We ran rev-vdW-DF2 on Mo1 Se8 W3 (Pmm2, orthorhombic) (-0.8% [100] uniaxial strain) and found that its hole mass (harmonic mean over directions) is 0.957 m_e, its energy relative to the unstrained cell is 0.823 meV/atom and its uniaxial stress, positive in tension is -1.508 GPa.
We ran revTPSS on Ga2 La1 (P6/mmm, hexagonal) (at the lattice parameters of YGa2) and found that its density of states within about 0.2 eV of the Fermi level is 0.626 states/eV per atom and its mean Fermi velocity is 4.301 10⁵ m/s.